First-principles data

Task: estimate the r²SCAN result for Sb at an Ta site in a-TaB2 (averaged over sites) (remark: not checked against measurements; a learned potential made the glass; only 2 sites gave a value; sites were chosen for an easy hop of the host's atom).
Answer: activation energy of the vacancy hop relative to Ta's own (barrier difference less binding) -2.03 eV

Task: estimate the r²SCAN result for Ag at an Ta site in a-TaC (averaged over sites) (remark: not checked against measurements; a learned potential made the glass; some hops differ from the host atom's; only 1 site gave a value; sites were chosen for an easy hop of the host's atom).
Answer: activation energy of the vacancy hop relative to Ta's own (barrier difference less binding) -0.27 eV

Q: What does PBEsol on r²SCAN geometries give for Zn at an Ta site in a-Cu50Ta50 (averaged over sites) (remark: the same calculation in r2SCAN missed its lab check; a learned potential made the glass; only 2 sites gave a value; sites were chosen for an easy hop of the host's atom)?
A: The activation energy of the vacancy hop relative to Ta's own (barrier difference less binding) is -0.14 eV.

Task: estimate the r²SCAN result for Bi at an Ta site in a-Cu50Ta50 (averaged over sites) (remark: this method missed its lab check; a learned potential made the glass; some hops end in hardly any well; only 2 sites gave a value; sites were chosen for an easy hop of the host's atom).
Answer: activation energy of the vacancy hop relative to Ta's own (barrier difference less binding) -0.85 eV